Relaxed structures from a DFT study of one impact of a neutral 50 eV Ar atom on bare Cu(100); incident along the normal, on a line that passes 0.95 Å from Cu at the top and 1.75 Å from Cu at the top

They can include metastable forms, forms that only their symmetry keeps from distorting, and reference structures, such as a clean host or a free molecule. Many lattices were held, and may come from another functional. Learned potentials proposed many of the starting structures, and made any amorphous part.

A slab (140 Cu atoms), relaxed in r2SCAN with the first 28 atoms held:
140
Lattice="5.035 12.5875 0 -10.07 10.07 0 0 0 21.1" pbc="T T F"
Cu -1.259 1.259 2
Cu -3.776 3.776 2
Cu -1.259 3.776 2
Cu 1.259 3.776 2
Cu -6.294 6.294 2
Cu -3.776 6.294 2
Cu -1.259 6.294 2
Cu 1.259 6.294 2
Cu -8.811 8.811 2
Cu -6.294 8.811 2
Cu -3.776 8.811 2
Cu -1.259 8.811 2
Cu 1.259 8.811 2
Cu -8.811 11.329 2
Cu -6.294 11.329 2
Cu -3.776 11.329 2
Cu -1.259 11.329 2
Cu 1.259 11.329 2
Cu 3.776 11.329 2
Cu -6.294 13.846 2
Cu -3.776 13.846 2
Cu -1.259 13.846 2
Cu 1.259 13.846 2
Cu -6.294 16.364 2
Cu -3.776 16.364 2
Cu -1.259 16.364 2
Cu -6.294 18.881 2
Cu -3.776 18.881 2
Cu 0 0 3.745
Cu -2.517 2.517 3.746
Cu 0 2.517 3.745
Cu -5.035 5.035 3.745
Cu -2.517 5.035 3.746
Cu 0 5.035 3.745
Cu -7.552 7.552 3.746
Cu -5.035 7.552 3.745
Cu -2.517 7.552 3.746
Cu 0 7.552 3.745
Cu 2.518 7.552 3.746
Cu -7.552 10.07 3.746
Cu -5.035 10.07 3.745
Cu -2.517 10.07 3.746
Cu 0 10.07 3.745
Cu 2.518 10.07 3.746
Cu -7.552 12.587 3.746
Cu -5.035 12.587 3.745
Cu -2.517 12.587 3.746
Cu 0 12.587 3.745
Cu 2.518 12.587 3.746
Cu -7.552 15.105 3.746
Cu -5.035 15.105 3.745
Cu -2.517 15.105 3.746
Cu 0 15.105 3.745
Cu -5.035 17.622 3.745
Cu -2.517 17.622 3.746
Cu -5.035 20.14 3.745
Cu -1.259 1.259 5.558
Cu -3.776 3.776 5.558
Cu -1.259 3.776 5.558
Cu 1.259 3.776 5.558
Cu -6.294 6.294 5.558
Cu -3.776 6.294 5.558
Cu -1.259 6.294 5.558
Cu 1.259 6.294 5.558
Cu -8.811 8.811 5.558
Cu -6.294 8.811 5.558
Cu -3.776 8.811 5.558
Cu -1.259 8.811 5.558
Cu 1.259 8.811 5.558
Cu -8.811 11.329 5.558
Cu -6.294 11.329 5.558
Cu -3.776 11.329 5.558
Cu -1.259 11.329 5.558
Cu 1.259 11.329 5.558
Cu 3.776 11.329 5.558
Cu -6.294 13.846 5.558
Cu -3.776 13.846 5.558
Cu -1.259 13.846 5.558
Cu 1.259 13.846 5.558
Cu -6.294 16.364 5.558
Cu -3.776 16.364 5.558
Cu -1.259 16.364 5.558
Cu -6.294 18.881 5.558
Cu -3.776 18.881 5.558
Cu 0.001 -0.001 7.356
Cu -2.517 2.517 7.356
Cu 0.001 2.517 7.356
Cu -5.034 5.034 7.356
Cu -2.517 5.034 7.356
Cu 0.001 5.034 7.356
Cu -7.552 7.552 7.356
Cu -5.034 7.552 7.356
Cu -2.517 7.552 7.356
Cu 0.001 7.552 7.356
Cu 2.518 7.552 7.356
Cu -7.552 10.069 7.356
Cu -5.034 10.069 7.356
Cu -2.517 10.069 7.356
Cu 0.001 10.069 7.356
Cu 2.518 10.069 7.356
Cu -7.552 12.587 7.356
Cu -5.034 12.587 7.356
Cu -2.517 12.587 7.356
Cu 0.001 12.587 7.356
Cu 2.518 12.587 7.356
Cu -7.552 15.104 7.356
Cu -5.034 15.104 7.356
Cu -2.517 15.104 7.356
Cu 0.001 15.104 7.356
Cu -5.034 17.622 7.356
Cu -2.517 17.622 7.356
Cu -5.034 20.139 7.356
Cu -1.259 1.258 9.118
Cu -3.776 3.776 9.118
Cu -1.259 3.776 9.118
Cu 1.259 3.776 9.118
Cu -6.294 6.293 9.118
Cu -3.776 6.293 9.118
Cu -1.259 6.293 9.118
Cu 1.259 6.293 9.118
Cu -8.811 8.811 9.118
Cu -6.294 8.811 9.118
Cu -3.776 8.811 9.118
Cu -1.259 8.811 9.118
Cu 1.259 8.811 9.118
Cu -8.811 11.328 9.118
Cu -6.294 11.328 9.118
Cu -3.776 11.328 9.118
Cu -1.259 11.328 9.118
Cu 1.259 11.328 9.118
Cu 3.776 11.328 9.118
Cu -6.294 13.846 9.118
Cu -3.776 13.846 9.118
Cu -1.259 13.846 9.118
Cu 1.259 13.846 9.118
Cu -6.294 16.364 9.118
Cu -3.776 16.363 9.118
Cu -1.259 16.364 9.118
Cu -6.294 18.881 9.118
Cu -3.776 18.881 9.118

A slab after an impact (140 Cu atoms), relaxed in r2SCAN with the first 28 atoms held:
140
Lattice="5.035 12.5875 0 -10.07 10.07 0 0 0 21.1" pbc="T T F"
Cu -1.259 1.259 2
Cu -3.776 3.776 2
Cu -1.259 3.776 2
Cu 1.259 3.776 2
Cu -6.294 6.294 2
Cu -3.776 6.294 2
Cu -1.259 6.294 2
Cu 1.259 6.294 2
Cu -8.811 8.811 2
Cu -6.294 8.811 2
Cu -3.776 8.811 2
Cu -1.259 8.811 2
Cu 1.259 8.811 2
Cu -8.811 11.329 2
Cu -6.294 11.329 2
Cu -3.776 11.329 2
Cu -1.259 11.329 2
Cu 1.259 11.329 2
Cu 3.776 11.329 2
Cu -6.294 13.846 2
Cu -3.776 13.846 2
Cu -1.259 13.846 2
Cu 1.259 13.846 2
Cu -6.294 16.364 2
Cu -3.776 16.364 2
Cu -1.259 16.364 2
Cu -6.294 18.881 2
Cu -3.776 18.881 2
Cu -2.521 5.039 3.749
Cu -7.547 10.067 3.748
Cu -0.003 0.006 3.773
Cu -2.512 2.516 3.764
Cu -0.001 2.522 3.781
Cu -5.033 5.032 3.76
Cu 0 5.033 3.77
Cu 0.005 7.55 3.774
Cu 2.523 7.547 3.773
Cu -5.033 7.552 3.756
Cu -2.512 7.553 3.768
Cu -5.035 10.073 3.769
Cu -2.518 10.073 3.778
Cu 0 10.067 3.778
Cu 2.517 10.07 3.775
Cu -7.56 12.59 3.769
Cu -5.043 12.591 3.768
Cu -2.525 12.591 3.773
Cu -0.002 12.586 3.777
Cu 2.513 12.586 3.763
Cu -7.549 15.106 3.761
Cu -5.035 15.106 3.77
Cu -2.513 15.103 3.759
Cu 0.006 15.102 3.765
Cu -5.032 17.624 3.767
Cu -2.516 17.62 3.758
Cu -5.039 20.144 3.765
Cu -2.52 20.139 3.758
Cu -1.251 1.269 5.583
Cu -3.77 3.776 5.581
Cu -1.254 3.772 5.579
Cu 1.247 3.766 5.583
Cu -3.774 6.292 5.58
Cu -1.259 6.284 5.582
Cu 1.261 6.284 5.584
Cu -8.808 8.815 5.579
Cu -6.296 8.811 5.578
Cu -3.779 8.81 5.582
Cu -1.258 8.804 5.585
Cu 1.265 8.805 5.584
Cu -8.814 11.334 5.577
Cu -6.302 11.33 5.585
Cu -3.784 11.331 5.586
Cu -1.261 11.328 5.587
Cu 1.262 11.328 5.585
Cu 3.779 11.334 5.58
Cu -6.302 13.844 5.585
Cu -3.78 13.848 5.589
Cu -1.257 13.848 5.584
Cu 1.265 13.85 5.582
Cu -6.292 16.364 5.588
Cu -3.774 16.365 5.583
Cu -1.255 16.361 5.583
Cu -6.289 18.884 5.581
Cu -3.774 18.884 5.581
Cu -1.259 18.879 5.58
Cu 0.009 0.055 7.375
Cu -2.472 2.529 7.4
Cu -5.029 5.033 7.413
Cu -2.504 5.028 7.409
Cu 0.003 4.972 7.399
Cu -7.545 7.544 7.414
Cu -2.515 7.55 7.413
Cu 0.015 7.52 7.403
Cu 2.527 7.542 7.413
Cu -5.036 7.553 7.408
Cu 0.012 10.043 7.398
Cu -7.559 10.068 7.409
Cu -5.041 10.073 7.412
Cu -2.515 10.064 7.409
Cu 2.524 10.074 7.411
Cu -7.604 12.578 7.404
Cu -5.057 12.602 7.41
Cu -2.522 12.585 7.415
Cu 0.004 12.574 7.407
Cu 2.524 12.606 7.405
Cu -7.561 15.081 7.412
Cu -5.046 15.122 7.415
Cu -2.516 15.105 7.414
Cu 0.014 15.095 7.411
Cu -5.032 17.64 7.412
Cu -2.512 17.616 7.414
Cu -5.032 20.165 7.406
Cu -1.201 1.326 9.11
Cu 1.217 3.699 9.153
Cu -3.764 3.77 9.166
Cu -1.241 3.769 9.164
Cu 1.248 6.22 9.168
Cu -6.288 6.291 9.176
Cu -3.775 6.294 9.17
Cu -1.246 6.275 9.165
Cu 1.306 8.741 9.183
Cu -8.815 8.815 9.165
Cu -6.297 8.812 9.172
Cu -3.784 8.811 9.171
Cu -1.275 8.766 9.183
Cu -8.817 11.323 9.163
Cu -6.306 11.332 9.167
Cu -3.787 11.33 9.171
Cu -1.274 11.334 9.186
Cu 1.289 11.335 9.179
Cu 3.802 11.399 9.157
Cu -6.314 13.848 9.174
Cu -3.781 13.847 9.173
Cu -1.256 13.844 9.174
Cu 1.285 13.85 9.168
Cu -6.298 16.385 9.175
Cu -3.778 16.364 9.172
Cu -1.251 16.359 9.175
Cu -6.271 18.928 9.171
Cu -3.772 18.883 9.174
Cu 0.025 10.036 10.73

A slab after an impact (140 Cu atoms), relaxed in r2SCAN with the first 28 atoms held:
140
Lattice="5.035 12.5875 0 -10.07 10.07 0 0 0 21.1" pbc="T T F"
Cu -1.259 1.259 2
Cu -3.776 3.776 2
Cu -1.259 3.776 2
Cu 1.259 3.776 2
Cu -6.294 6.294 2
Cu -3.776 6.294 2
Cu -1.259 6.294 2
Cu 1.259 6.294 2
Cu -8.811 8.811 2
Cu -6.294 8.811 2
Cu -3.776 8.811 2
Cu -1.259 8.811 2
Cu 1.259 8.811 2
Cu -8.811 11.329 2
Cu -6.294 11.329 2
Cu -3.776 11.329 2
Cu -1.259 11.329 2
Cu 1.259 11.329 2
Cu 3.776 11.329 2
Cu -6.294 13.846 2
Cu -3.776 13.846 2
Cu -1.259 13.846 2
Cu 1.259 13.846 2
Cu -6.294 16.364 2
Cu -3.776 16.364 2
Cu -1.259 16.364 2
Cu -6.294 18.881 2
Cu -3.776 18.881 2
Cu -0.001 0.005 3.771
Cu -2.511 2.516 3.772
Cu 0.001 2.517 3.777
Cu -5.034 5.034 3.771
Cu -2.519 5.038 3.763
Cu 0.005 5.028 3.777
Cu 0.004 7.547 3.778
Cu -7.553 7.553 3.766
Cu -5.032 7.553 3.771
Cu -2.512 7.551 3.78
Cu 2.518 7.551 3.767
Cu -7.55 10.069 3.753
Cu -5.037 10.073 3.771
Cu -2.516 10.068 3.776
Cu 0.001 10.065 3.77
Cu 2.518 10.071 3.763
Cu -7.558 12.59 3.77
Cu -5.041 12.588 3.765
Cu -2.522 12.586 3.766
Cu -0.001 12.585 3.764
Cu 2.514 12.585 3.756
Cu -7.548 15.106 3.757
Cu -5.033 15.105 3.765
Cu -2.511 15.102 3.765
Cu 0.005 15.104 3.762
Cu -5.035 17.626 3.76
Cu -2.516 17.621 3.759
Cu -5.036 20.143 3.76
Cu -1.25 1.263 5.586
Cu -3.771 3.772 5.581
Cu -1.25 3.767 5.583
Cu 1.251 3.769 5.59
Cu -3.775 6.29 5.583
Cu -1.252 6.284 5.587
Cu 1.266 6.288 5.583
Cu -8.813 8.817 5.582
Cu -6.299 8.814 5.579
Cu -3.777 8.812 5.585
Cu -1.252 8.81 5.587
Cu 1.265 8.808 5.582
Cu -8.819 11.334 5.582
Cu -6.302 11.331 5.587
Cu -3.78 11.333 5.585
Cu -1.258 11.33 5.583
Cu 1.259 11.325 5.582
Cu 3.777 11.332 5.581
Cu -6.3 13.847 5.583
Cu -3.779 13.848 5.584
Cu -1.257 13.845 5.583
Cu 1.263 13.844 5.582
Cu -6.292 16.366 5.581
Cu -3.776 16.366 5.582
Cu -1.257 16.362 5.583
Cu -6.292 18.884 5.581
Cu -3.779 18.885 5.581
Cu -1.262 18.881 5.581
Cu -0.002 0.04 7.399
Cu -2.48 2.504 7.394
Cu -5.028 5.033 7.412
Cu -2.498 5.014 7.397
Cu 0.014 4.987 7.404
Cu -2.506 7.537 7.399
Cu 0.019 7.527 7.412
Cu 2.531 7.541 7.413
Cu -7.554 7.558 7.412
Cu -5.034 7.55 7.406
Cu -7.566 10.081 7.406
Cu -5.035 10.066 7.414
Cu -2.514 10.065 7.405
Cu 0.007 10.05 7.414
Cu 2.52 10.066 7.413
Cu -7.604 12.59 7.407
Cu -5.051 12.597 7.412
Cu -2.523 12.589 7.413
Cu 0.005 12.574 7.414
Cu 2.527 12.585 7.409
Cu -7.552 15.087 7.412
Cu -5.037 15.116 7.413
Cu -2.514 15.106 7.413
Cu 0.012 15.094 7.411
Cu -5.034 17.637 7.413
Cu -2.518 17.625 7.41
Cu -5.04 20.158 7.412
Cu -1.214 1.29 9.117
Cu -1.251 3.735 9.142
Cu 1.213 3.723 9.156
Cu -3.767 3.765 9.165
Cu -1.208 6.229 9.181
Cu -3.791 6.268 9.176
Cu 1.281 6.267 9.171
Cu -8.819 8.821 9.167
Cu -6.303 8.817 9.169
Cu -3.793 8.826 9.188
Cu -1.235 8.818 9.181
Cu 1.27 8.804 9.174
Cu -8.826 11.336 9.156
Cu -6.309 11.338 9.166
Cu -3.786 11.334 9.174
Cu -1.261 11.329 9.172
Cu 1.257 11.325 9.175
Cu 3.777 11.339 9.167
Cu -1.257 13.846 9.172
Cu 1.276 13.844 9.167
Cu -6.313 13.852 9.171
Cu -3.783 13.851 9.172
Cu -6.285 16.373 9.176
Cu -3.774 16.369 9.173
Cu -1.253 16.365 9.174
Cu -6.292 18.892 9.175
Cu -3.777 18.889 9.173
Cu -1.264 18.884 9.171
Cu -2.496 7.523 10.73
